Computed values

MACE-MPA-0 (machine-learned potential) gives GaB2N2P (I-4m2) a bulk modulus B_0 of 168 GPa.